Calculated properties

Pb8Zr5Ti3O24 (Pm), As on Ti's site
functional: the study of a defect (r2SCAN, against HSE06's band edges)
formation energy of the defect with the Fermi level at mid-gap, under growth conditions that favour it: 1.17 eV